Computed values

crystal	space group	case	theory	remark	result
ordered AgBr0.25I0.75	P3m1	tellurium replacing iodine (site 1 of 3), 1 in 12	DFT (PBEsol)	doubtful: the moment doesn't fit the electron count, so bands are partly filled on this k-mesh	net spin magnetisation per cell 0.555 μB; largest local magnetic moment (spin contribution) 0.094 μB
CdCl2-type manganese(II) chloride	-	free-standing 2D crystal, 1 layer	DFT (LDA)	not the ground state; doubtful: it includes the strain energy of another functional's geometry	heat of formation -0.99 eV atom⁻¹
lead cadmium telluride PbCdTe2	R3m	-	r2SCAN+D3(BJ)	-	hole conductivity effective mass (directional harmonic mean) 0.430 m_e
wurtzite magnesium telluride	-	(10-10) slab, 12.0 Å film	WC	-	E_vac − E_VBM 5.83 eV
magnesium selenide MgSe2	P63/mmc	bromine replacing selenium, 1 in 16	DFT (r2SCAN)	-	DOS within ~0.4 eV of EF 0.198 states/eV per atom
rosiaite-type lead metaantimonate	-	-	DFT (PBE)	-	Hill shear modulus 43.38 GPa; VRH-averaged elastic modulus E 112.7 GPa; single-crystal elastic constant C11 211.4 GPa; single-crystal elastic constant C12 100.8 GPa; single-crystal elastic constant C13 51.50 GPa; single-crystal elastic constant C33 97.09 GPa
thortveitite-type Mg2As2O7	C2/m	(110) surface, 10.2 Å film	HSE06@PBE	-	electron affinity (EA) 3.65 eV
Hf4CN3	Cmmm	boron replacing nitrogen (site 1 of 2), 16.7% B	DFT (LDA)	-	DOS within ~0.4 eV of EF 0.230 states/eV per atom